Calculated properties

r²SCAN predicts that a Be dopant on a Ru site in orthorhombic RuB<sub>2</sub> (1 out of 8) has a lattice parameter along the a axis of 2.837 angstrom, a b-axis lattice constant of 4.625 angstrom, a lattice parameter c of 4.016 angstrom, an average distance from the dopant site to its 8 nearest neighbors of 2.143 angstrom and a relative variation of the volume per atom of -2.001 %.